Calculated properties

Within DFT-r2SCAN, a neutral Sc vacancy (site 1 of 2) in Y2Sc5InN8 in P4/mmm (32-atom cell) is found to have an average nearest-neighbor outward relaxation at the defect site of 0.184 angstrom and a maximum change in position of a host atom of 0.253 angstrom.